Crystal, Symmetry, System, Functional, Remark, Result
Sr3Cr2O8, C2, "neutral Sr vacancy (10-fold site), 26-atom cell", HSE12s, doubtful: the result may owe much to the strain of another method's geometry, calculated max. energy gap near E_F 1.764 eV; calculated energy gap between occupied and unoccupied states 1.764 eV
F5MnRb2, P4/mmm, "Ge substitutional on Mn, 1 in every 4 substituted", DFT-r2SCAN, -, substitutional energy 1.57 eV